Calculated properties

compound; space group; case; method; remark; result
hydroxylated β-Ga2O3(010), with 5.8 terminal OH and 5.8 bridging OH per nm²; -; "O atom (in HO2; bonded to H and O) of the adsorbed product of the step OH* + H2O2 → OOH* + H2O, coverage 0.73 per nm²"; r2SCAN ΔSCF on r2SCAN+rVV10 geometries; "its lab check passed, but had no case like this; the product may have lower forms"; initial-state part of the O 1s shift (relative to the substrate's own line) 1.83 eV
breaking of the boron–oxygen bond of BF2–OSi(OH)3, a molecular model of borosilicate glass, by the F⁻ anion in water; -; 3 additional explicit water molecules, 1 M etchant, associative mechanism; DLPNO-CCSD(T)/CBS//B3LYP-D4 plus ωB97M-V/SMD solvation; "this method missed its lab check; the vibrations don't confirm a saddle"; "Gibbs energy barrier at 25 °C (largest rise from the reactants or any minimum reached first, even off the path) 98.8 kJ/mol; log10 of the Eyring rate per bond in s⁻¹ (25 °C, 1 mol/L of etchant) -4.5"
P at the Ir(111)/TaN(0001) coincidence interface with N-terminated WC-type TaN; -; solute at the most open of the Ir sites, 1.02 nm² of interface per solute, matching 16:13 surface unit cells, rotated 13.9°, TaN at 2.7% and 2.7% strain; r²SCAN; "not checked against measurements; an idealized interface, with no sites tried inside the TaN"; segregation energy from a substitutional site in bulk Ir (negative if bound) -2.48 eV
gaseous CHClBr; -; name: bromochloromethyl radical; binary-encounter-Bethe (BEB) theory on G0W0 levels//ωB97X-D3(BJ); not checked against measurements; "electron-impact ionization rate coefficient (Maxwellian electrons, kT = 2 eV) 3.1e-16 m³/s; electron-impact ionization rate coefficient (Maxwellian electrons, kT = 3 eV) 2.4e-15 m³/s; electron-impact ionization rate coefficient (Maxwellian electrons, kT = 5 eV) 1.5e-14 m³/s; electron-impact ionization rate coefficient (Maxwellian electrons, kT = 10 eV) 7.5e-14 m³/s"
amorphous organosilicate dielectric (SiCOH) containing one -CH3 group per silicon atom (simulated as Si22C22O33H66); -; reaction Si-O + CH3OH → Si-OCH3 + H-O of one molecule with one Si-O bond, for one representative 1.63 Å Si–O bond, attacked Si coordinated by 3 O and 1 C, leaving O by 2 Si, Si–O–Si angle 130°; transition-state theory on r2SCAN+rVV10; "not checked against measurements; the glass is a bond-switching model; may be several orders of magnitude too high; no tunnelling or back reaction"; "log10 of the rate constant in s⁻¹ (once the molecule is beside the bond, 25 °C) -18.4; log10 of the rate per bond in s⁻¹ (in equilibrium with the gas at 1 bar, 25 °C) -19.5"
H-saturated Si(100)-2×1 (two H per dimer, one on each Si); -; "band of the Si-Si stretch of Si bonded to three C and Si (mixed with the motion of the slab's own bonds; one mode per cell) at the reacting site after the step Si-H* + SiMe3(NMe2) → Si-SiMe3* + HNMe2, in-plane cell area of 1.2 nm²"; r2SCAN+rVV10; "not checked against measurements; the product may have lower forms; less sure, as it couples to atoms that were held"; infrared intensity (per cell, field normal to the surface) 0.2 km/mol
amorphous In-Zn-O with In:Zn = 2:1; -; O atom (bonded to 3 In at 2.04 to 2.17 Å), defect-free, melt-quenched sample 4; LAK on r2SCAN geometries; "such values missed their lab check; a learned potential made the glass"; quadrupole coupling C_Q of ¹⁷O 3.75 MHz
Ni interstitial in a-Zn2SiO4; -; charge state +1, averaged over the lowest-energy site in each cell; r²SCAN; "this method missed its lab check; a learned potential made the glass"; distance from Ni to its nearest atom 1.92 Å
gas-phase dissociative ionization e⁻ + Al(EtCp)Me → Al(EtCp)⁺ + CH3 + 2 e⁻; -; -; CCSD(T)//ωB97X-D3(BJ); not checked against measurements; thermochemical threshold energy at 0 K 8.47 eV
α-quartz GeO2; P3121; Y on Ge's site, net spin 2 μB at charge +1 and 1 μB at charge 0; HSE; "it has rearranged away from the named sites; the same atoms are lower as another defect; the spin is unsure"; "transition level above valence band (+1/0) 1.14 eV; transition level below conduction band (+1/0) 4.44 eV"
isolated W adatom on Ta(110) with 25% Pb in the top layer; -; -; transition-state theory on RPBE with r2SCAN+rVV10's prefactor; "not checked against measurements; the adatom is metastable, as it's lower once it enters or rearranges the surface; the added element's arrangement is assumed"; "rate per path of hopping in the easiest direction (25 °C) 1.4e-12 s⁻¹; rate per path of hopping in the easiest direction (100 °C) 1.1e-07 s⁻¹; rate per path of hopping in the easiest direction (250 °C) 0.038 s⁻¹; rate per path of hopping in the easiest direction (400 °C) 46 s⁻¹"
Sb interstitial in a-TaC; -; optimized from starting points in the largest free-volume pockets, avg. over sites; PBEsol on r2SCAN geometries; "not checked against measurements; a learned potential made the glass; the glass settled further at some sites"; solution energy (against bulk Sb) 1.33 eV
loss of one H atom from adsorbed H2O to the Mo(321) surface, leaving OH* and H*, at a N(CH3)2 precoverage of 3.6 per nm²; -; in-plane cell area 1.11 nm²; harmonic transition-state theory on optB88-vdW//rev-vdW-DF2; the same calculation in rev-vdW-DF2 missed its lab check on clean surfaces' barriers; "log10 of the forward rate constant in s⁻¹ (200 °C) 11.0; log10 of the forward rate constant in s⁻¹ (300 °C) 11.3; log10 of the forward rate constant in s⁻¹ (400 °C) 11.6; log10 of the backward rate constant in s⁻¹ (300 °C, per site at unit coverages) -4.8"
4H-SiC; P63mc; B on C's site next to Cl on C's site, 4H polytype, charge -1, C1 symmetry; HSE06 at r2SCAN's lattice; -; mean distance from B to 4 Si neighbours (for the defect's B) 1.899 Å
Si2Cl6 adsorbed on hydroxylated m-HfO2(001), 7.6 bridging OH nm⁻²; -; adsorbed without dissociation, 0.95/nm²; r2SCAN+rVV10; "not checked against measurements; partly dissociated, with a bond stretched by over 18%"; adsorption energy (negative if bound) -2.19 eV
amorphous In-Ga-Zn oxide (In:Ga:Zn = 1:1:2); -; "In atom (neighbours O at 2.06, 2.08, 2.09, 2.19 and 2.41 Å; nearest metal Ga at 2.88 Å), defect-free, quenched sample 8"; HSE06 ΔSCF on r2SCAN geometries; "not checked against measurements; a learned potential made the glass"; core-level In 3d binding-energy shift (relative to its element's mean in the defect-free film) 0.27 eV
adsorbate-free AlN(10-10); -; ordered monolayer of the alcohol C18H38O (R-OH → RO* + H*, R = octadecyl, H* on a surface anion), 4.32 molecules per square nanometre, with 2 in the computational cell; r2SCAN+rVV10 on rev-vdW-DF2 geometries; "this kind of calculation missed its lab check; such changes were mostly too negative"; change in work function on coating (the step in the vacuum level, with no band bending) -0.16 eV
diamond (C); -; Mg–vacancy pair (Mg_C–V_C), charge -3, spin 1/2, about Ci symmetry, nucleus: C with 4 C at 1.53 to 1.55 Å, 4.45 Å from the atom with the most spin, mean of 2 alike; r2SCAN on HSE06 geometries; in a test radical the isotropic part was over 25% off the all-electron value; "isotropic ¹³C hyperfine coupling a 9.95 MHz; axial ¹³C hyperfine coupling b (A∥ = a + 2b) 1.47 MHz"
additional S atom in a-Ti35Si22N43; -; in one cell, at the highest saddle of the easiest endless path, with nearby atoms Ti 2.29, Ti 2.30, Si 2.39, Ti 2.46, Si 2.59 Å away, without zero-point energy; RPBE on rescaled r2SCAN geometries; "not checked against measurements; a site's energy may be too low, if the glass itself settled; for H in metallic glasses such barriers are mostly above the measured ones; a learned potential made the glass"; activation energy of diffusion 3.39 eV
zircon-type ZrSiO4; -; Fe interstitial migration, path: the lowest for long-range travel along one line, charge +3; r²SCAN; "the supercell may bias an open shell's anisotropy; not checked against measurements"; "lowest principal value of the saddle's elastic dipole less the ground state's orientation average (positive if it expands the crystal) -1.7 eV; middle principal value of the saddle's elastic dipole less the ground state's orientation average (positive if it expands the crystal) 1.2 eV; highest principal value of the saddle's elastic dipole less the ground state's orientation average (positive if it expands the crystal) 3.5 eV"
gaseous ZrCp2Me2; -; name: bis(cyclopentadienyl)dimethylzirconium; binary-encounter-Bethe (BEB) theory on G0W0 levels//ωB97X-D3(BJ); not checked against measurements; "electron-impact ionization rate coefficient (Maxwellian electrons, kT = 2 eV) 1.6e-15 m³/s; electron-impact ionization rate coefficient (Maxwellian electrons, kT = 3 eV) 1.1e-14 m³/s; electron-impact ionization rate coefficient (Maxwellian electrons, kT = 5 eV) 6e-14 m³/s; electron-impact ionization rate coefficient (Maxwellian electrons, kT = 10 eV) 2.8e-13 m³/s"
Mo interstitial in a-ZrO2; -; charge state 0, averaged over the lowest-energy site in each cell; r2SCAN+rVV10 on r2SCAN geometries; "not checked against measurements; a learned potential made the glass; an electronic state is unsure"; "solution energy (against bulk Mo) 2.82 eV; solution energy (against a free Mo atom) -3.17 eV"
Si0.5Ge0.5(100)-(2×1) with one Cl per dimer atom; -; "etch step (*Si)SiCl3 + Cl(g) → *Si• + SiCl4(g) (Cl• breaking the last Si-Si back bond; once the site has reacted with 2 Cl2), one Si at the site starts with bonds of 2.05, 2.06 and 2.06 Å to Cl and 2.46 Å to another Si, simulation cell of 1.22 nm²"; rev-vdW-DF2//r2SCAN+rVV10; "not checked against measurements; includes the strain of a crowded layer; one random arrangement of the alloy"; desorption energy of the gaseous product 0.30 eV
MFM capacitor at V = 0 (film: Pca21 Hf0.5Zr0.5O2 (001), both electrodes: TiN (111) with Ti termination); -; 8 cation planes thick, ordered alloy, rock-salt TiN strained to fit the film, abrupt single-domain model, polarization counted from cubic fluorite, with 1/2 H added for each outermost cation at its top interface, polarized toward the top interface, at the interface that the polarization points away from; r2SCAN+rVV10; not checked against measurements; "areal density of contacts from the film's O to the electrode's Ti 22.7 per nm²; shortest length of contacts from the film's O to the electrode's Ti 2.07 Å; mean length of contacts from the film's O to the electrode's Ti 2.15 Å; areal density of contacts from the film's Zr to the electrode's Ti 13.9 per nm²; shortest length of contacts from the film's Zr to the electrode's Ti 2.93 Å; mean length of contacts from the film's Zr to the electrode's Ti 3.48 Å"
the aqueous cleavage of the Si-C bond of Si(OH)3-C6H5 (a cluster model of a low-k film, as made or after a plasma) by acid hydrolysis with H3O⁺; -; 3 further explicit waters, etchant at 1 mol/L, direct path with no adduct; r2SCAN-D4/SMD//B3LYP-D4; "this method missed its lab check; probably too high, as the hydronium must stay beside the bond"; "Gibbs energy barrier at 25 °C (largest rise from the reactants or any minimum reached first) 107.6 kJ/mol; log10 of the Eyring rate per bond in s⁻¹ (25 °C, 1 mol/L of etchant) -6.0"
reaction of adsorbed HfBr2 with adsorbed H to form adsorbed HfBr and HBr on the Si-terminated (210) surface of HfSi (lattice constants b < c < a); -; -; r2SCAN+rVV10//rev-vdW-DF2; "the same calculation in rev-vdW-DF2 missed its lab check; the saddle is mainly another motion than the bond's breaking"; activation barrier from the separately adsorbed reactants 2.92 eV
polar orthorhombic (Pca21) ZrO2 with Nd on 6.25% of the cation sites and compensating vacancies on 1.56% of the O sites; -; (001) film at -2% biaxial strain, one quasi-random Zr30Nd2O63 cell, uniform polarization reversal with the polar and spacer layers swapping roles; r2SCAN+rVV10; not checked against measurements; "switching barrier 40.2 meV per formula unit; energy of the reversed state relative to the start, with the dopants left in place 31.6 meV per formula unit; spontaneous polarization (half the charge switched along c) 52.4 μC/cm²"
amorphous Ga-Zn-O with Ga:Zn = 5:1; -; "O atom (bonded to 1 Ga and 2 Zn; 3.99 Å from the defect) at interstitial H (charge +1; as a hydroxyl; nearest metals Ga at 2.4 Å, Ga at 2.5 Å, Ga at 2.5 Å, Zn at 3.0 Å and Ga at 3.1 Å)"; HSE06 on r2SCAN geometries; "such values missed their lab check; a learned potential made the glass"; quadrupole coupling C_Q of ¹⁷O 4.75 MHz
ligand redistribution MoF5(g) + SiH(CH3)3(g) → MoHF4(g) + SiF(CH3)3(g); -; -; transition-state theory with Eckart tunneling on ωB97M-V//ωB97X-D3(BJ) (ωB97X-V for some structures); not checked against measurements; "log10 of the rate constant in cm³ molecule⁻¹ s⁻¹ (100 °C, high-pressure limit) -16.8; log10 of the rate constant in cm³ molecule⁻¹ s⁻¹ (200 °C, high-pressure limit) -16.5; log10 of the rate constant in cm³ molecule⁻¹ s⁻¹ (300 °C, high-pressure limit) -16.2; log10 of the rate constant in cm³ molecule⁻¹ s⁻¹ (400 °C, high-pressure limit) -16.0"
alpha-Al2O3; R-3c, no. 167; pair made of Ca on the Al site and a H interstitial (Ca_Al–H_i), charge 0, atom: Ca with 6 O at 2.07 to 2.37 Å, part of the defect; HSE06 ΔSCF on r2SCAN geometries; such values missed their lab check, which had only other elements; core-level Ca 2p binding-energy shift (relative to Ca on Al's site at charge -1) 0.69 eV
SiF3CH3 adsorbed on Pt(111); -; -; optB88-vdW//rev-vdW-DF2; the same calculation in rev-vdW-DF2 missed its lab check; "adsorption energy (negative if bound) -0.41 eV; formation energy (against CH4(g), SiH4(g), HF(g) and H2(g)) -4.43 eV"
amorphous indium gallium zinc oxide with an atomic ratio of In:Ga:Zn = 1:4:1; -; "Ga atom (bonded to 4 O; 3.59 Å from the defect) at interstitial H (charge -1; as H on metal; nearest metals Ga at 1.5 Å, Ga at 2.6 Å, Ga at 2.6 Å, In at 2.9 Å and Zn at 3.2 Å)"; HSE06 on r2SCAN geometries; "such values missed their lab check; a learned potential made the glass; usually not the lowest form at this charge; includes a lasting rearrangement of the glass"; quadrupole coupling C_Q of ⁷¹Ga 16.8 MHz